GGA-PBEsol predicts that NiCu2Ag (P2/m) has an average bond length from Cu to its 12 closest atoms of 2.609 Å and an average bond length from Ag to its 12 closest atoms of 2.603 Å.
r²SCAN predicts that Ni2MnCu (C2/c) (remark: not the ground state) has an average bond length from Cu to its 12 closest atoms of 2.547 Å and an average bond length from Mn to its 12 closest atoms of 2.558 Å.
r²SCAN predicts that Ni9CuAg2 (C2/m) has an average bond length from Cu to its 12 closest atoms of 2.604 Å and an average bond length from Ag to its 12 closest atoms of 2.614 Å.
r²SCAN gives NiCu3Ag (Cm) an average bond length from Cu to its 12 closest atoms of 2.593 Å and an average bond length from Ag to its 12 closest atoms of 2.614 Å.
r²SCAN gives Cu3AgIn2 (P1) an average bond length from Cu to its 12 closest atoms of 2.792 Å.